Simulation summary

Q: What does rev-vdW-DF2//r2SCAN+rVV10 give for the reaction [C2H3O2]* + Hf(OtBu)4 → OtBu* + [C2H3O2]Hf(OtBu)3 (Hf(OtBu)4 = tetrakis(tert-butoxo)hafnium) at a full inhibitor layer of acetic acid (bound by AcOH + OH* → C2H3O2* + H2O; 3.4 per nm²) on amorphous SiO₂ with 4.1×10¹⁴ OH/cm² (1.45 nm² cell) (remark: not checked against measurements; an unconfirmed saddle; one patch of a glass that a learned potential made; the slab has a lower form)?
A: The transition-state energy (relative to the separated reactants) is 0.22 eV and the activation barrier (from the adsorbed state) is 1.22 eV.

Task: estimate the optB88-vdW//r2SCAN+rVV10 result for the reaction Mo(C6H6)* + H2 → MoH(C6H6)* + H* (with that H on an atom that held the fragment, with further changes of bonds) on amorphous Si3N4 with 4.3 NH2 and 4.3 NH per nm², carrying the product of Mo(C6H6)2 → Mo(C6H6)* + C6H6 (1.16 nm² cell) (remark: not checked against measurements; a lower path may exist; its edge-sharing tetrahedra may be unusually reactive; one patch of a glass that a learned potential made; the precursor's own reaction is doubtful; the slab has a lower form).
Answer: transition-state energy (relative to the separated reactants) 1.26 eV

Q: What does ωB97M-V//r2SCAN+rVV10 give for the reaction O-H* + Ru(EtCp)2 → O-Ru(EtCp)* + EtCpH (Ru(EtCp)2 = bis(ethylcyclopentadienyl)ruthenium) on amorphous HfO₂ with 6.7×10¹⁴ OH/cm² (1.19 nm² cell) (remark: r2SCAN+rVV10 missed its lab check on barriers; one patch of a glass that a learned potential made)?
A: The transition-state energy (relative to the separated reactants) is 0.91 eV.

Q: What does optB88-vdW//r2SCAN+rVV10 give for the reaction Ta(NMe2)5 → C10H29N5Ta* + H* (by C-H scission; Ta(NMe2)5 = pentakis(dimethylamido)tantalum) at a full inhibitor layer of acetic acid (bound by AcOH → C2H3O2* + ½ H2; 7.6 per nm²), less one molecule per cell, on clean ruthenium (0001) surface (1.57 nm² cell) (remark: not checked against measurements)?
A: The transition-state energy (relative to the separated reactants) is 1.30 eV, the activation barrier (from the adsorbed state) is 2.10 eV and the shift of the transition-state energy by the inhibitor (inhibited less uninhibited surface, each at its best site) is 2.61 eV.

Task: estimate the rev-vdW-DF2//r2SCAN+rVV10 result for the reaction [C2H5O]* + Ru(EtCp)2 → EtCp* + [C2H5O]Ru(EtCp) (Ru(EtCp)2 = bis(ethylcyclopentadienyl)ruthenium) at a full inhibitor layer of ethanol (bound by EtOH + OH* → C2H5O* + H2O; 5.4 per nm²), less one molecule per cell, on amorphous Al₂O₃ with 7.2×10¹⁴ OH/cm² (1.11 nm² cell) (remark: not checked against measurements; a higher saddle may lie on the way; from a constrained structure, not a true saddle; one patch of a glass that a learned potential made; the products lie above the transition state; the slab has a lower form).
Answer: transition-state energy (relative to the separated reactants) 3.50 eV

Task: estimate the optB88-vdW//r2SCAN+rVV10 result for the reaction HfI4 → HfI3* + I* at a full inhibitor layer of butanal (bound by butanal → C4H7O* + ½ H2; 4.0 per nm²) on clean tungsten (110) surface (1.48 nm² cell) (remark: not checked against measurements; from a constrained structure, not a true saddle; the inhibitors move aside, over an unknown barrier).
Answer: transition-state energy (relative to the separated reactants) 1.77 eV, activation barrier (from the adsorbed state) 2.29 eV and shift of the transition-state energy by the inhibitor (inhibited less uninhibited surface, each at its best site) 6.24 eV